Formula & Space group & Case & Functional & Result & lab value \\
\hline
trigonal SnS₂ & P3̄1c & - & r2SCAN+rVV10 & theoretical density 4.15 g/cm3; energy above the convex hull of competing phases 14 meV/atom; cohesive energy 3.71 eV/atom & SnS2 (P-3m1): cohesive energy = 3.49 eV per atom (heats of formation); SnS2 (α): density = 4.5 g/cm³ \\
tetragonal La₄Ga₂O & I4/mmm & - & r2SCAN+rVV10 & net spin moment 0.00 μ_B/atom & - \\
trigonal LiScHf₂S₆ & P3̄1m & - & hybrid DFT (HSE06) & computed band gap 2.14 eV & - \\
tetragonal Tl₂MgO₄ & P4₁22 & copper at an interstitial site (Cuᵢ) & DFT (r2SCAN) & effective volume of one added copper atom 19.4 Å^3; Δμ_tot of the cell upon incorporation of a single Cu atom 0.00 μ_B & - \\